| compound | symmetry | case | method | remark | result |
|---|---|---|---|---|---|
| ZrTaC2 | R-3m, No. 166 | (11-20) face, thickness t = 9.6 Å | PBEsol | - | work function 3.7 eV |
| Ga3Al2InSb6 | Cm, No. 8 | - | rev-vdW-DF2 | doubtful: the cells may differ in a second way, such as a distortion that only some of them made, so their differences needn't come from the stated change | DOS near E_F (about ±0.4 eV) 0.398 states/eV per atom |
| Cd5ZnSe3Te3 | Cm, No. 8 | - | PBEsol | - | computed bandgap 0.3 eV |
| FeNiB2 | Amm2, No. 38 | (010) face, thickness t = 8.6 Å | PBEsol | - | mean NN distance 1.926 Å; film thickness measured between the outermost atomic centers 7.085 Å; shortest interatomic contact 1.747 Å |
| orthorhombic CrVO4 | Cmcm, No. 63 | Mo_V, x_Mo = 25% | PBE+U | - | net spin magnetic moment per cell 13 μB; largest local magnetic moment (spin contribution) 3.070 μB |
| NbMoAl6 | P4/mmm, No. 123 | - | r2SCAN | doubtful | DOS near E_F (about ±0.4 eV) 0.360 states/eV per atom |
| CsKPO3F | Pnma, No. 62 | - | PBEsol | - | atomic volume 18 Å3/atom |
| CuAu3 | Pm-3m | (111) surface, 4.6 Å film | PBE | doubtful | DOS near E_F (about ±0.2 eV) 0.234 states/eV per atom |